Simulation summary

Crystal  Space group  Functional  Density of states within about 0.4 eV of the Fermi level [states/eV per atom]
Pd3Ag2Sn  C2/m, #12  BEEF-vdW  0.295